{"compound": "reaction of NbI5 with N2H4 to form Nb(NH2NH)I4 and HI in the gas phase", "method": "ωB97X-D3(BJ)", "length of the newly formed Nb–N bond in the first product [Å]": 1.92, "first-product Mayer bond order for the newly created Nb–N bond": 1.53, "Hirshfeld charge of Nb in the first product [e]": 0.52, "length of the newly formed H–I bond in the second product [Å]": 1.61, "Mayer's bond order for the new hydrogen-iodine bond in the second-listed product": 0.99}
{"compound": "gaseous Nb(NtBu)H3⁻", "system": "doublet, anion of: (tert-butylimido)trihydridoniobium", "method": "ωB97X-D3(BJ)", "Nb–N distance [Å]": 1.773, "minimum center–ligand bond length r(Nb–H) [Å]": 1.826, "maximum centre-to-ligand Nb–H distance [Å]": 1.907, "min ∠H-Nb-H [°]": 92, "maximum bond angle θ(H-Nb-H) [°]": 118, "minimum bond angle θ(H–Nb–N) [°]": 104}
{"compound": "gaseous Nb(NtBu)Br2⁺", "system": "singlet, cation of: dibromo(tert-butylimido)niobium", "method": "ωB97X-D3(BJ)", "Nb–N distance [Å]": 1.689, "distance from central Nb to ligand Br [Å]": 2.371, "angle subtended at Nb by two Br atoms [°]": 109, "∠Br–Nb–N [°]": 104}
{"compound": "gaseous Nb(NtBu)F⁺", "system": "doublet, cation of: (tert-butylimido)fluoroniobium", "method": "ωB97X-D3(BJ)", "Nb–N distance [Å]": 1.694, "Nb–F distance [Å]": 1.840, "∠F–Nb–N [°]": 105}
{"compound": "the gas-phase silylation Nb((CH3)3CN)(N(CH3)2)3 + SiH4 → Nb((CH3)3CN)(N(CH3)2)2(SiH3) + HN(CH3)2", "method": "ωB97X-D3(BJ)", "bond length r(Nb–N) (reactant 1, reacting bond) [Å]": 2.00, "Mayer bond order in reactant 1 of the Nb–N bond involved in the reaction": 0.85, "q_Hirshfeld(Nb) in the first reactant [e]": 0.78, "R_H–Si (reacting bond in reactant 2) [Å]": 1.48, "H-Si Mayer BO (reacting bond, reactant 2)": 0.96}
{"compound": "reaction of NbF5 with N2H4 to form Nb(NH2NH)F4 and HF in the gas phase", "method": "ωB97X-D3(BJ)", "length of the newly formed Nb–N bond in the first product [Å]": 1.96, "first-product Mayer bond order for the newly created Nb–N bond": 1.35, "Hirshfeld charge of Nb in the first product [e]": 1.02, "length of the newly formed H–F bond in the second product [Å]": 0.93, "Mayer's bond order for the new hydrogen-fluorine bond in the second-listed product": 0.97}